First-principles data

| Compound | Theory | Result |
|---|---|---|
| (31-41) twin boundary in WC-type WC | r²SCAN | shortest C-C distance 1.45 Å; shortest C-W distance 2.08 Å; shortest W-W distance 2.64 Å |
| Σ13 (431)[-111] symmetric tilt grain boundary in diamond-cubic C | r²SCAN | shortest C-C distance 1.46 Å |
| Σ83 (735)[11-2] symmetric tilt grain boundary in rock-salt TiC | r²SCAN | shortest C-C distance 1.39 Å; shortest C-Ti distance 2.01 Å; shortest Ti-Ti distance 2.78 Å |
| Σ59 (553)[1-10] symmetric tilt grain boundary in rock-salt TaC | r²SCAN | shortest C-C distance 1.46 Å; shortest C-Ta distance 2.09 Å; shortest Ta-Ta distance 2.63 Å |